First-principles data

r2SCAN+rVV10 run on HBr/m-HfO₂(1̄11) at a coverage of 5.3 HBr per nm², starting from the clean surface, 1.31 nm² slab cell (remark: a rebuilt layer, which a real surface needn't reach) finished: mean net atomic charge (Bader) of added H with 1 O neighbours = 0.62 e, mean H-O bond length for added hydrogen bonded to 1 O = 0.980 Å